Calculated properties

DFT-r2SCAN predicts that Rb$_3$ScV$_2$O$_8$ (P$\bar{3}$m1) has a net magnetization of 0.00 μ_B/atom.
the bands' velocities (r2SCAN, with PBEsol's spin-orbit correction) predicts that Y$_3$Te$_4$ (Cmmm) has a plasma frequency ω$_p$ (r²SCAN, with any spin-orbit correction) of 3.23 eV.
DFT-r2SCAN gives Cu2MgSiTe4 (I-42m) a volumetric mass density of 5.15 g cm⁻³, an energy relative to competing phases of 24 meV/atom and an atomization energy per atom of 3.25 eV per atom.
r2SCAN+rVV10 gives Cs$_2$Se$_3$ (Cmc2$_1$) a shear modulus of 8 GPa and a Young's modulus (Y) of 19 GPa.
DFT-HSE06 gives PbPtSe (P2$_1$3) a calculated direct band gap of 0.38 eV.
BSE on r2SCAN predicts that double perovskite La$_2$ZnPtO$_6$ has an oxygen K-edge XANES linear dichroic signal of 4.71 Mb and an energy of the first O K-edge peak below the conduction band minimum (BSE) of 1.3 eV.
DFT-r2SCAN predicts that BaAl$_2$Ti$_2$O$_8$ (P$\bar{3}$) has a formation energy of -3.30 eV per atom.
Boltzmann equation in r2SCAN, with Mg's mass set to 72 predicts that Mg$_2$GaAsN$_4$ (Pmn2$_1$) (temperature: 300, mass of: Mg, mass: 72.0) has an off-diagonal share of the phonon thermal conductivity at 300 K from r2SCAN Boltzmann transport with one atomic species assigned a different mass of 0.45 %, a four-phonon contribution to the total scattering rate of heat-carrying phonons at 300 K with one element's mass modified (BTE, r2SCAN) of 2.7 %, a mean free path above which phonons carry half of the heat at 300 K (Boltzmann transport equation, r²SCAN, altered mass for one element) of 281.5 nm, a κ$_L$ along a at 300 K (BTE, r2SCAN, one element's mass modified) of 55.73 W m-1 K-1, a b-direction κ$_{ph}$ at 300 K from the Peierls–Boltzmann equation at the r²SCAN level, with one element assigned a different atomic mass of 42.81 W m-1 K-1 and a phonon thermal conductivity in the c direction at 300 K from the BTE with r2SCAN force constants and one element assigned a different mass of 57.84 W m-1 K-1.
DFT-r2SCAN gives RePd (P4/mmm) a formation energy of 0.26 eV per atom.
DFT-r2SCAN predicts that the (110) face of Nb$_2$Ru$_6$B (Fm$\bar{3}$m) has a work function of 4.20 eV.
r2SCAN+rVV10 predicts that Ti2Bi (I4/mmm) has a calculated electronic band gap of 0.00 eV.
DFT-r2SCAN predicts that BaRuTeO$_6$ (P312) has a bulk elastic modulus of 98 GPa.
DFT-r2SCAN gives Mg$_2$NiTa$_2$O$_8$ (C2/m) (temperature: 300, grain: 50) (remark: without scattering by spins) a largest principal value of the r2SCAN BTE lattice thermal conductivity tensor at 300 K of 18.37 W m-1 K-1, a mean κ$_{lat}$ at 300 K with no phonon–isotope scattering (r2SCAN phonon BTE) of 10.69 W m-1 K-1, a lattice contribution to the thermal conductivity along a at 300 K (Boltzmann transport, r2SCAN functional) of 5.14 W m-1 K-1, a b-axis κ$_l$ at T = 300 K obtained by solving the BTE with the r²SCAN functional of 18.37 W m-1 K-1 and a κ$_L$ along c at 300 K (r2SCAN-BTE) of 7.72 W m-1 K-1.
r2SCAN+rVV10, with independent particles predicts that La3B2N4 (Immm) has a film extinction coefficient at 365 nm of 0.81 and a n$_{film}$(365 nm) of 2.68.
r2SCAN+rVV10 predicts that HgGa$_4$Sb$_4$Te (R3m) has a formation energy of -0.19 eV per atom.
DFT-HSE06 predicts that SrBiO$_3$ (P2$_1$/c) (remark: without LO-TO splitting) has a top zone-centre optical mode of 588 cm-1.
r2SCAN+rVV10 gives AgCdF3 (Pnma) a bulk elastic modulus of 79 GPa.
Eliashberg theory (on r2SCAN's linear response, with PBEsol's spin-orbit correction) gives V$_2$WCr (Immm) a r2SCAN electronic specific heat coefficient γ, including any spin-orbit correction of 14.23 mJ/(mol K²), a T$_c$ (anisotropic Eliashberg, r2SCAN, any SOC correction included) of 2.1 K, a r2SCAN electron-phonon coupling constant λ including any spin-orbit correction of 0.53, a superconducting critical temperature T$_c$ (isotropic Migdal–Eliashberg, r2SCAN, with any spin–orbit coupling correction) of 2.0 K, a clean-limit London penetration depth (r2SCAN, with any spin-orbit correction) of 40 nm and a clean-limit coherence length (r2SCAN, with any SOC correction) of 198 nm.
r2SCAN+rVV10 gives PrPd2Sn4 (Pnma) a formation energy of -0.61 eV per atom.
DFT-PBEsol gives Ta$_2$W$_3$Re$_2$ (I4/mmm) a formation energy of -0.15 eV per atom.
DFT-r2SCAN predicts that HfZrC (Imma) has a bulk elastic modulus of 142 GPa.
DFT-r2SCAN gives Tb$_5$As$_4$S (I4/m) a plasma energy ħω_p (r2SCAN) of 3.57 eV, a ρ(300 K) for 8 nm × 8 nm wire from r2SCAN of 41.0 μΩ·cm, a Ziman resistivity ρ$_e$-ph at T = 77 K (r²SCAN) of 2.93 μΩ·cm, a Drude relaxation time at 300 K (r2SCAN) of 19.8 fs, a temperature coefficient of the phonon-limited resistivity at 300 K in r2SCAN of 0.363 % per K and a resistivity ratio of the least conductive to the most conductive direction at the r2SCAN level of 1.05.
HSE06, on the structure from r2SCAN+rVV10, of the electrons alone, at long wavelengths predicts that cubic BaCl$_2$ (Fm$\bar{3}$m) has a birefringence Δn calculated with HSE06 of 0.000 and a n (HSE06) of 1.661. Experiment gives BaCl2 (α, Pnma) a refractive index of 1.73 (at 589 nm).
BSE on r2SCAN gives KZnBe3F9 (P-6c2) a beryllium K-edge XANES linear dichroic signal of 9.49 Mb and an energy of the first Be K-edge peak below the conduction band minimum (BSE) of 0.2 eV.